First-principles data

RPBE//r²SCAN+rVV10 gives the etch reaction LaF3(s) + 3 Hacac(g) → La(acac)3(g) + 3 HF(g) of bulk LaF3 [P-3c1] (remark: only r2SCAN+rVV10 has a lab check's verdict) an overall reaction energy per removed atom of 2.36 eV.
RPBE//r²SCAN+rVV10 predicts that the reaction Ag* + Cl* + Hacac(g) → Ag vacancy + Ag(acac)(g) + HCl(g) at a top Ag atom (originally bonded to 4 Cl) on (100)-oriented AgCl surface (periodic surface cell, 1.81 nm² in area) (remark: r2SCAN+rVV10 missed its lab check on which materials etch; the whole slab distorted, so it may not be the real surface) has an overall reaction energy per removed atom of 1.80 eV.
ωB97M-V//r²SCAN+rVV10 gives the reaction In* + 3 F* + 2 H(Me2amd)(g) → In vacancy + InF(Me2amd)2(g) + 2 HF(g) (Me2amd = N,N'-dimethylacetamidinate) at a top In atom (originally bonded to 6 F) on (01-12)-oriented InF3 surface (periodic surface cell, 1.17 nm² in area) (remark: r2SCAN+rVV10 missed its lab check on which materials etch) an overall reaction energy per removed atom of 4.06 eV.
HSE06-D3(BJ)//r²SCAN+rVV10 gives the reaction Al* + 3 F* + 2 Sn(acac)2(g) → Al vacancy + AlF(acac)2(g) + 2 SnF(acac)(g) at a top Al atom (originally bonded to 5 F) on amorphous form of AlF3 (periodic surface cell, 1.39 nm² in area) (remark: r2SCAN+rVV10 missed its lab check on which materials etch; one site of one small amorphous model) an overall reaction energy per removed atom of 2.37 eV.
RPBE//r²SCAN+rVV10 gives the reaction Al* + 3 F* + Hacnac(g) → Al vacancy + AlF2(acnac)(g) + HF(g) (acnac = 4-iminopent-2-en-2-olate) at a top Al atom (originally bonded to 3 O and 3 F) on fluorinated alpha-Al2O3(0001), 15.3 F/nm² (periodic surface cell, 1.37 nm² in area) (remark: r2SCAN+rVV10 missed its lab check on which materials etch) an overall reaction energy per removed atom of 1.66 eV.
rev-vdW-DF2//r²SCAN+rVV10 gives the reaction Hf* + 4 F* + C2H6(g) → Hf vacancy + HfF3(C2H5)(g) + HF(g) at a top Hf atom (originally bonded to 6 F) on HfF4(100) (1.52 nm² cell) (remark: r2SCAN+rVV10 missed its lab check on which materials etch) an overall reaction energy per removed atom of 4.96 eV.
HSE06-D3(BJ)//r²SCAN+rVV10 predicts that the etch reaction MgO(s) + 2 H(Me2amd)(g) → Mg(Me2amd)2(g) + H2O(g) (Me2amd = N,N'-dimethylacetamidinate) of MgO(s) [Fm-3m] (remark: only r2SCAN+rVV10 has a lab check's verdict) has an overall reaction energy per removed atom of 2.25 eV.
ωB97M-V//r²SCAN+rVV10 predicts that the etch reaction HfF4(s) + 3 HNMe2(g) → HfF(NMe2)3(g) + 3 HF(g) of HfF4(s) [C2/c] (remark: only r2SCAN+rVV10 has a lab check's verdict) has an overall reaction energy per removed atom of 6.20 eV.